r2SCAN ΔSCF gives an O atom (neighbours Ga at 1.98 Å (which has 6 O), Ga at 1.99 Å (4 O), In at 2.26 Å (5 O), In at 2.47 Å (5 O); 2.49 Å from the defect) at an O vacancy holding one H (charge -1; as H on metal; the missing O was bonded to 1 In, 1 Ga and 2 Zn; nearest metals Ga at 1.9 Å, In at 2.2 Å, Zn at 2.2 Å, Zn at 2.7 Å and Zn at 3.6 Å) in InGaZnO₄ (amorphous, quench rate = 270 K/ps) (remark: not checked against measurements; a learned potential made the glass; it may ionize in a larger cell; metals trap two of the electrons, and in HSE06 such forms are almost never as stable as charge +1; without the cell's charged background, about 0.2 eV higher per unit of positive charge) a ΔE_B(O 1s) with respect to the pristine-film O average of -0.39 eV.

rev-vdW-DF2 on r2SCAN+rVV10 geometries predicts that isolated Ti atom on defective free-standing ML 1T-PtS₂ (one V_S, upper S sublayer) (remark: the same calculation in r2SCAN+rVV10 missed its lab check; a lower state that displaces an atom of the sheet isn't counted) has an E_ads at the most favorable site, referenced to the isolated atom, positive for binding of 6.08 eV.

LDA on r2SCAN geometries predicts that slip by 1/6[11-2] on (111) in Si (Fd-3m) (in the glide set, under 3% compressive strain along the plane's normal, counting the work against that constant stress) (remark: not checked against measurements) has an unstable stacking energy, atoms relaxed only perpendicular to the fault plane of 1929 mJ/m² and a generalised stacking fault energy at complete slip, with relaxation restricted to the normal direction of 64.7 mJ/m².

PBEsol ΔSCF on r2SCAN+rVV10 geometries predicts that a surface Al atom (bonded to 3 O, and to N of the adsorbate; 0.3 Å above the adsorbate-free surface's top heavy atom; one of 2 alike) beside reacted Ta(NMe2)5 (split into C8H24N4Ta (on Al and O) and C2H6N (on Al)) on bare (0001) surface of α-Al₂O₃ (coverage 0.73 × 10¹⁴ cm⁻²) (remark: its lab check passed, but had no case like this; other products may be lower) has a ΔBE(Al 2p3/2) vs. the substrate peak of -0.61 eV.

r2SCAN+rVV10 predicts that a 5-layer MoS₂ slab with the stacking sequence AbA-BcB-AbA-CaC-AbA (anion positions in capital letters, lowest atomic plane first) has an a (fixed at the monolayer value) of 3.171 Å, an electrostatic potential difference (vacuum above minus vacuum below) of 2.0 mV and a vertical 2D polarization (up is positive) of 0.018 pC/m.

PBE0-D3(BJ) predicts that gaseous ZrBr4 has an electric dipole moment of 0.00 D, an orbital energy of the HOMO, ε_HOMO of -8.85 eV, a calculated ε_LUMO − ε_HOMO of 6.05 eV, a zero-point energy (ZPE) of 9.1 kJ/mol and a standard molar entropy at 298 K of 397 J/(mol K).

HSE06 on r2SCAN geometries predicts that an In atom (bonded to 5 O; 3.73 Å from the defect) at an O vacancy holding two H (charge +2; as one H on metal and a hydroxyl; the missing O was bonded to 4 In; nearest metals In at 2.0 Å, In at 2.3 Å, In at 2.4 Å, In at 3.0 Å and In at 3.7 Å) in In₂O₃ in the amorphous state (remark: such values missed their lab check, which had only other elements; a learned potential made the glass; the sign means little, as η is near 1) has a ¹¹⁵In quadrupolar coupling constant C_Q of 247 MHz.

PBE0-D3(BJ)//ωB97X-D3(BJ) predicts that gaseous ZrF4(OH2) (name: aquatetrafluorozirconium) (remark: not checked against measurements) has a vertical IP of 13.19 eV, an EA_v of 0.20 eV, an electron affinity (adiabatic, anion in loosely held pieces) of 0.37 eV and an anion VDE (anion is a weakly bound complex of fragments) of 2.40 eV.